| formula | symmetry | theory | remark | maximum zone-center phonon frequency (no LO-TO splitting) [cm-1] |
|---|---|---|---|---|
| In3Ga2AlSb6 | C222 | DFT (PBEsol) | without LO-TO splitting | 296 |